DFT results

With r2SCAN, we obtain for orthorhombic ZnRhMg2 (space group Cmcm, No. 63) a single-crystal elastic constant C11 of 127 GPa, a single-crystal elastic constant C12 of 50.8 GPa, a single-crystal elastic constant C13 of 40.3 GPa, a single-crystal elastic constant C22 of 166 GPa, a single-crystal elastic constant C23 of 63.2 GPa and a single-crystal elastic constant C33 of 161 GPa.